DFT results

[HSE06 with spin-orbit coupling] InBiTe2 (space group R-3m, rhombohedral): minimum direct gap minus fundamental gap from HSE06 with spin-orbit coupling = 0.08 eV, HSE06 band gap reduction due to spin-orbit coupling = -0.15 eV
[HSE06 with spin-orbit coupling] Hf3Ni2S6 (space group P31m, trigonal): minimum direct gap minus fundamental gap from HSE06 with spin-orbit coupling = 0.69 eV, HSE06 band gap reduction due to spin-orbit coupling = 0.01 eV
[HSE06 with spin-orbit coupling] In4Na2K3I9 (space group Immm, orthorhombic): minimum direct gap minus fundamental gap from HSE06 with spin-orbit coupling = 0.07 eV, HSE06 band gap reduction due to spin-orbit coupling = 0.04 eV
[HSE06 with spin-orbit coupling] Cs2PtI6 (space group Fm-3m): minimum direct gap minus fundamental gap from HSE06 with spin-orbit coupling = 0.16 eV, HSE06 band gap reduction due to spin-orbit coupling = 0.12 eV
[HSE06 with spin-orbit coupling] NaInGe2 (space group C2221): minimum direct gap minus fundamental gap from HSE06 with spin-orbit coupling = 0.45 eV, HSE06 band gap reduction due to spin-orbit coupling = 0.04 eV
[HSE06 with spin-orbit coupling] Ag2Ga2TeSe3 (space group C2): minimum direct gap minus fundamental gap from HSE06 with spin-orbit coupling = 0.00 eV, HSE06 band gap reduction due to spin-orbit coupling = 0.10 eV
[HSE06 with spin-orbit coupling] PbSrSe2 (space group R-3m, rhombohedral): minimum direct gap minus fundamental gap from HSE06 with spin-orbit coupling = 0.00 eV, HSE06 band gap reduction due to spin-orbit coupling = 0.46 eV
[HSE06 with spin-orbit coupling] Zn2SbI (space group I-42d): minimum direct gap minus fundamental gap from HSE06 with spin-orbit coupling = 0.00 eV, HSE06 band gap reduction due to spin-orbit coupling = 0.22 eV
[HSE06 with spin-orbit coupling] Be4HgS5 (space group I-4, tetragonal): minimum direct gap minus fundamental gap from HSE06 with spin-orbit coupling = 0.00 eV, HSE06 band gap reduction due to spin-orbit coupling = 0.02 eV
[HSE06 with spin-orbit coupling] Cu3La3Sb4 (space group I-43d, cubic): minimum direct gap minus fundamental gap from HSE06 with spin-orbit coupling = 0.06 eV, HSE06 band gap reduction due to spin-orbit coupling = 0.14 eV
[HSE06 with spin-orbit coupling] Ag2WTe4 (space group I-42m): minimum direct gap minus fundamental gap from HSE06 with spin-orbit coupling = 0.31 eV, HSE06 band gap reduction due to spin-orbit coupling = 0.13 eV
[HSE06 with spin-orbit coupling] W3SeS5 (space group Cmc21): minimum direct gap minus fundamental gap from HSE06 with spin-orbit coupling = 0.19 eV, HSE06 band gap reduction due to spin-orbit coupling = 0.05 eV
[HSE06 with spin-orbit coupling] SnCsSe2S (space group P-1, triclinic): minimum direct gap minus fundamental gap from HSE06 with spin-orbit coupling = 0.33 eV, HSE06 band gap reduction due to spin-orbit coupling = 0.01 eV
[HSE06 with spin-orbit coupling] Sn2MgO3 (space group Pnma, orthorhombic): minimum direct gap minus fundamental gap from HSE06 with spin-orbit coupling = 0.41 eV, HSE06 band gap reduction due to spin-orbit coupling = 0.02 eV
[HSE06 with spin-orbit coupling] Cu2BeGeS4 (space group I-42m): minimum direct gap minus fundamental gap from HSE06 with spin-orbit coupling = 0.10 eV, HSE06 band gap reduction due to spin-orbit coupling = 0.01 eV
[HSE06 with spin-orbit coupling] SiSe (space group Cmc21, orthorhombic): minimum direct gap minus fundamental gap from HSE06 with spin-orbit coupling = 0.12 eV, HSE06 band gap reduction due to spin-orbit coupling = 0.01 eV
[HSE06 with spin-orbit coupling] B2AsP (space group Pna21, orthorhombic): minimum direct gap minus fundamental gap from HSE06 with spin-orbit coupling = 0.00 eV, HSE06 band gap reduction due to spin-orbit coupling = 0.04 eV
[HSE06 with spin-orbit coupling] PbSi3C4 (space group P-43m, cubic): minimum direct gap minus fundamental gap from HSE06 with spin-orbit coupling = 0.05 eV, HSE06 band gap reduction due to spin-orbit coupling = 0.07 eV
[HSE06 with spin-orbit coupling] Se8S (space group C2, monoclinic): minimum direct gap minus fundamental gap from HSE06 with spin-orbit coupling = 0.20 eV, HSE06 band gap reduction due to spin-orbit coupling = 0.02 eV
[HSE06 with spin-orbit coupling] Th2CsAsP2 (space group P-3m1, trigonal): minimum direct gap minus fundamental gap from HSE06 with spin-orbit coupling = 0.13 eV, HSE06 band gap reduction due to spin-orbit coupling = 0.11 eV
[HSE06 with spin-orbit coupling] Li2AgSb (space group Cmcm): minimum direct gap minus fundamental gap from HSE06 with spin-orbit coupling = 0.02 eV, HSE06 band gap reduction due to spin-orbit coupling = 0.03 eV
[HSE06 with spin-orbit coupling] Cd3GeTe4 (space group I-42m, tetragonal): minimum direct gap minus fundamental gap from HSE06 with spin-orbit coupling = 0.61 eV, HSE06 band gap reduction due to spin-orbit coupling = 0.02 eV
[HSE06 with spin-orbit coupling] Pd3TaLi3S4 (space group P-43m, cubic): minimum direct gap minus fundamental gap from HSE06 with spin-orbit coupling = 0.13 eV, HSE06 band gap reduction due to spin-orbit coupling = 0.09 eV